Crystal	Space group	System	Functional	Melting temperature [K]	experimental value
rock-salt NaCl	Fm-3m	at 4 GPa	r2SCAN	1596	NaCl (halite, Fm-3m) at ambient pressure: melting point = 800 °C, or 1073 K